With GGA-PBEsol, we obtain for the (110) surface plane of CoPtNi (I4mm, #107) (9.3 Å thick layer) a DOS near EF (about ±0.2 eV) of 1.266 states/eV per atom, a spin polarisation in the vicinity of the Fermi level of -67.50 % and a highest spin moment of any atom of 1.956 μB.